At the vdW-DF3-opt1 level, Cd3Hg2S2Se3 [R3m, no. 160] (remark: doubtful: it includes the strain energy of another functional's geometry) shows an enthalpy of formation of -0.42 eV atom⁻¹. At the HSE06 hybrid DFT level, Sc4ZrRh5 [P4/mmm, no. 123] (remark: doubtful: it includes the strain energy of another functional's geometry) shows an enthalpy of formation of -1.19 eV atom⁻¹. According to r2SCAN meta-GGA, Fe13Ga3 [Amm2] has a density of states within about 0.4 eV of the Fermi energy of 0.518 states/eV per atom, a spin polarisation near the Fermi level of -38.38 % and a largest atomic spin magnetic moment of 2.728 μB. According to DFT (PBEsol), the (100) surface of GdCo2B2 [I4/mmm] (8.8 Å film) has a net spin moment of 1.41 μ_B/atom. At the HSE06 hybrid DFT level, LuNbSi [P4/nmm, no. 129] shows a density of states within about 0.4 eV of the Fermi energy of 0.628 states/eV per atom. According to MS-B86bl, Pd4Si [P4/nbm, no. 125] (remark: doubtful: it includes the strain energy of another functional's geometry) has an enthalpy of formation of -0.46 eV atom⁻¹. At the r2SCAN meta-GGA level, the Cd_Ga defect in Sc3Rh4Ga [R-3m, no. 166] (1 in every 4 substituted) shows a substitution energy E_sub of 1.02 eV. At the HSE06 hybrid DFT level, the neutral H_i defect in Ga4BAs3Sb2 [R3m, no. 160] (cell size N_atoms = 40) (remark: doubtful) shows a cell spin magnetic moment of 1 μB and a largest atomic spin magnetic moment of 0.177 μB. At the PET-OMat-S (machine-learned potential) level, InGa2NAs2 [Imm2, no. 44] shows an enthalpy of formation of -0.10 eV atom⁻¹. According to DFT (PBEsol), VMnCoSi [F-43m] has a softest optical mode frequency at q = 0 (negative if unstable) of 255.5 cm^-1. At the r2SCAN meta-GGA level, the (001) surface of HfS2 [Fd-3m] (12.8 Å film) shows a specific surface energy of 0.60 J m-2. According to rVV10, TiSn2PtS8 [P2/m, no. 10] has a density of states within about 0.4 eV of the Fermi energy of 0.231 states/eV per atom. At the r2SCAN meta-GGA level, a neutral La-on-Ag antisite (4-fold site) in La2Ag3Zn4In [P-4m2] (30-atom cell) shows a mean outward displacement of first-shell atoms from the defect site of 0.280 angstrom and a largest displacement magnitude among host-lattice atoms of 0.280 angstrom. According to HSE06 hybrid DFT, the neutral V_Pd defect (site 3 of 3) in RhPd3Ge4 [Pm, no. 6] (32-atom cell, μi = μi(pure element)) (remark: doubtful: it includes the strain energy of another functional's geometry) has a formation energy of 2.24 eV. At the r2SCAN meta-GGA level, the neutral H_i defect in RuMn3S6 [R-3, no. 148] (30-atom cell, μi = μi(pure element)) (remark: not the ground state; doubtful) shows a formation energy of 0.18 eV. At the HLE17 level, the (010) face of PdTeSe [P2_1/m, no. 11] (11.7 Å thin film) shows an electron work function of 6.14 eV. According to TM, Ba2IrAgN [P4/mmm, no. 123] has a density of states within about 0.4 eV of the Fermi energy of 0.387 states/eV per atom. According to DFT (PBEsol), the (100) face of AcHO2 [P2_1, no. 4] (8.5 Å thin film) has a specific surface energy of 0.54 J m-2. According to r2SCAN+D3(BJ), an ultrathin sheet of Sn3Ge3S4Se8 has an IP of 6.10 eV. According to PET-OMat-S (machine-learned potential), the (001) face of MoNiP [Pnma, no. 62] (10.4 Å thin film) has a specific surface energy of 2.00 J m-2. At the r2SCAN meta-GGA level, the Ag_Ni defect (next to 3 Al, 1 Cu, 3 Ni and 4 Ti) in Ti2Ni3CuAl2 [P3m1, no. 156] (1 in every 12 substituted) shows a density of states within about 0.4 eV of the Fermi energy of 0.521 states/eV per atom. According to DFT (PBEsol), the (11-20) face of Hf2CBi [P6_3/mmc, no. 194] (8.5 Å thin film) has a specific surface energy of 1.80 J m-2. At the DFT (PBEsol) level, the neutral Pd_Sc defect in ScPtPd2 [P4/mmm, no. 123] (cell size N_atoms = 32) shows a density of states within about 0.4 eV of the Fermi energy of 0.819 states/eV per atom. At the r2SCAN meta-GGA level, a neutral Sb-on-Cu antisite in PdCu4Sb [F-43m] (24-atom cell) shows a mean outward displacement of first-shell atoms from the defect site of 0.069 angstrom and a largest displacement magnitude among host-lattice atoms of 0.260 angstrom.